formula & symmetry & system & method & work function Φ [eV] \\
\hline
RuPtNi$_{2}$ & I$\bar{4}$m2, tetragonal & (100) face, 7.3 Å film & HSE06 hybrid DFT & 5.24 \\